Simulation summary

According to r2SCAN+rVV10, one Zr atom on free-standing pristine monolayer 1T-TiS2 (at the transition state for passing through) (remark: the spin state depends on the k-mesh) has an atomic moment of zirconium by Hirshfeld analysis of 0.07 μ_B and a total magnetic moment of 0.02 μ_B.